Simulation summary

We ran ωB97X-D3(BJ) on the encounter complex for gas-phase conversion of RhCl3 and BH3 into RhHCl2 and BH2Cl by ligand exchange (in the singlet electronic state) (remark: a ground state's spin is unsure) and found that its ΔS(298 K, 1 bar) relative to separated reactants is -139.5 J/(mol K).